First-principles data

Within r²SCAN with HSE06 band edges, a Zr substitutional on Al (Zr(Al)) in normal spinel magnesium aluminum oxide (remark: this method missed its lab check on levels) is found to have a ZPL energy for hole capture by the 0 charge state of 5.80 eV, a dFC (hole capture, initial charge state 0) of 1.35 eV, an average phonon energy ⟨ħω⟩ for hole trapping at a defect of charge 0 of 79 meV, a lower bound on the electron–phonon coupling strength (Huang–Rhys S) for hole capture at defect charge 0 of 17.1, a crossing-point barrier for nonradiative multiphonon hole capture by the center in charge state 0 of 3.67 eV and an emission linewidth at room temperature for hole capture by the 0 charge state of 0.81 eV.
Within HSE06, B on O's site in ZrSiO4 [I41/amd] (remark: a charge may not be stable) is found to have a ZPL energy for hole capture by the +2 charge state of 3.71 eV, a dFC (hole capture, initial charge state +2) of 1.88 eV, an average phonon energy ⟨ħω⟩ for hole trapping at a defect of charge +2 of 78 meV, a lower bound on the electron–phonon coupling strength (Huang–Rhys S) for hole capture at defect charge +2 of 24.0, a crossing-point barrier for nonradiative multiphonon hole capture by the center in charge state +2 of 0.44 eV and an emission maximum assuming radiative hole capture by a center of charge +2 of 1.83 eV.
Within HSE06, a Re substitutional on Ta (Re(Ta)) in LiNbO3-type lithium metatantalate is found to have a ZPL energy for hole capture by the +1 charge state of 2.85 eV, a dFC (hole capture, initial charge state +1) of 1.04 eV, an average phonon energy ⟨ħω⟩ for hole trapping at a defect of charge +1 of 88 meV, a lower bound on the electron–phonon coupling strength (Huang–Rhys S) for hole capture at defect charge +1 of 11.9, a crossing-point barrier for nonradiative multiphonon hole capture by the center in charge state +1 of 0.79 eV and an emission maximum assuming radiative hole capture by a center of charge +1 of 1.81 eV.
Within DD-RSH-CAM, a Be substitutional on Al (Be(Al)) in YAG (yttrium aluminum garnet) [Ia3̄d] (on the 24d site with 4 O neighbours at a mean 1.77 Å) (remark: this method missed its lab check on levels) is found to have a ZPL energy for electron capture by the 0 charge state of 5.51 eV, a structural relaxation energy after a defect of charge 0 captures an electron of 1.90 eV, a mean energy of the phonons coupled to electron capture by a center of charge 0 of 66 meV, a lower-bound Huang-Rhys factor for capture of an electron by the defect with charge 0 of 28.8, a classical barrier height Eb for radiationless electron capture at defect charge 0 of 1.71 eV and a peak photon energy emitted if electron capture by the 0 charge state is radiative of 3.61 eV.
Within HSE06, Er on B's site in cubic BAs [F-43m] (remark: not converged with the cell's size) is found to have a ZPL energy for electron capture by the +1 charge state of 1.30 eV, a structural relaxation energy after a defect of charge +1 captures an electron of 0.39 eV, a mean energy of the phonons coupled to electron capture by a center of charge +1 of 24 meV, a classical barrier height Eb for radiationless electron capture at defect charge +1 of 0.53 eV, a peak photon energy emitted if electron capture by the +1 charge state is radiative of 0.91 eV and an emission linewidth at room temperature for electron capture by the +1 charge state of 0.35 eV.
Within DD-RSH-CAM, a Hf substitutional on Al (Hf(Al)) in tetragonal ordered Ga₀.₅Al₀.₅Sb [P4̄m2] (an ordered alloy) (remark: this method missed its lab check on levels) is found to have a ZPL energy for hole capture by the 0 charge state of 0.80 eV, a dFC (hole capture, initial charge state 0) of 0.06 eV, an emission maximum assuming radiative hole capture by a center of charge 0 of 0.74 eV and an emission linewidth at room temperature for hole capture by the 0 charge state of 0.13 eV.
Within r²SCAN with HSE06 band edges, a Sr substitutional on Ga (Sr(Ga)) in 3C-gallium(III) phosphide (remark: this method missed its lab check on levels) is found to have a ZPL energy for electron capture by the 0 charge state of 1.45 eV, a structural relaxation energy after a defect of charge 0 captures an electron of 0.33 eV, a mean energy of the phonons coupled to electron capture by a center of charge 0 of 28 meV, a classical barrier height Eb for radiationless electron capture at defect charge 0 of 0.97 eV and an emission linewidth at room temperature for electron capture by the 0 charge state of 0.32 eV.
Within r²SCAN with HSE06 band edges, Br on As's site in CuAu-ordered GaAlAs2 [P-4m2] (an ordered alloy) (remark: a charge may not be stable) is found to have a ZPL energy for hole capture by the +1 charge state of 1.40 eV, a dFC (hole capture, initial charge state +1) of 0.51 eV, an average phonon energy ⟨ħω⟩ for hole trapping at a defect of charge +1 of 20 meV, a lower bound on the electron–phonon coupling strength (Huang–Rhys S) for hole capture at defect charge +1 of 25.4, a crossing-point barrier for nonradiative multiphonon hole capture by the center in charge state +1 of 0.39 eV and an emission linewidth at room temperature for hole capture by the +1 charge state of 0.39 eV.
A H substitutional on N (H(N)) in orthorhombic silicon carbodiimide nitride (Si₂CN₄) [Aea2] (on the 8b site with 1 C neighbours at a mean 1.21 Å) was studied in DD-RSH-CAM (remark: a charge may not be stable; the carriers may be the host's own), where its ZPL energy for hole capture by the -3 charge state equals 7.14 eV, its dFC (hole capture, initial charge state -3) equals 2.08 eV, its emission maximum assuming radiative hole capture by a center of charge -3 equals 5.07 eV and its emission linewidth at room temperature for hole capture by the -3 charge state equals 1.05 eV.
Within HSE06, interstitial Mn in alpha-AlF3 [R-3c] (remark: a lower state may be missing; this method missed its lab check on levels) is found to have a ZPL energy for hole capture by the +1 charge state of 7.79 eV, a dFC (hole capture, initial charge state +1) of 1.54 eV, an average phonon energy ⟨ħω⟩ for hole trapping at a defect of charge +1 of 64 meV, a lower bound on the electron–phonon coupling strength (Huang–Rhys S) for hole capture at defect charge +1 of 24.1, a crossing-point barrier for nonradiative multiphonon hole capture by the center in charge state +1 of 6.37 eV and an emission maximum assuming radiative hole capture by a center of charge +1 of 6.25 eV.
Within HSE06, Pb on Al's site in Ga3AlP4 [P-43m] (an ordered alloy) (remark: this method missed its lab check on levels) is found to have a ZPL energy for hole capture by the 0 charge state of 1.79 eV, a dFC (hole capture, initial charge state 0) of 0.27 eV, an average phonon energy ⟨ħω⟩ for hole trapping at a defect of charge 0 of 37 meV, a lower bound on the electron–phonon coupling strength (Huang–Rhys S) for hole capture at defect charge 0 of 7.3, a crossing-point barrier for nonradiative multiphonon hole capture by the center in charge state 0 of 2.11 eV and an emission maximum assuming radiative hole capture by a center of charge 0 of 1.52 eV.
Within DD-RSH-CAM, Nb on In's site in InAlP2 [P-4m2] is found to have a ZPL energy for electron capture by the +1 charge state of 1.47 eV, a structural relaxation energy after a defect of charge +1 captures an electron of 0.16 eV, a mean energy of the phonons coupled to electron capture by a center of charge +1 of 39 meV, a lower-bound Huang-Rhys factor for capture of an electron by the defect with charge +1 of 4.0, a classical barrier height Eb for radiationless electron capture at defect charge +1 of 2.76 eV and a peak photon energy emitted if electron capture by the +1 charge state is radiative of 1.31 eV.